First-principles data

Ca5Ge2Si [#140] | r2SCAN meta-GGA | reflectance at a wavelength of 450 nm: 52 % | reflectance at a wavelength of 550 nm: 50 % | reflectance at a wavelength of 633 nm: 40 % | reflectance at a wavelength of 650 nm: 40 %